First-principles data

TASK on r2SCAN geometries run on heavily Ti-doped ZnO (P6₃mc) at a doping level of 8.8×10²⁰ cm⁻³ (2.08% of Zn replaced), periodic array of neutral dopants, at the undoped r2SCAN lattice, no spin-orbit coupling (remark: not checked against measurements) finished: band velocity at EF normalised to the undoped value after correction for band folding by the dopant array = 0.97, unfolded spectral weight at the Fermi wave vector kF = 95 %, fraction of the band's weight on titanium at the Fermi surface = 2.1 %, projected weight of the undoped band on the atom to be replaced, at the Fermi surface = 0.9 %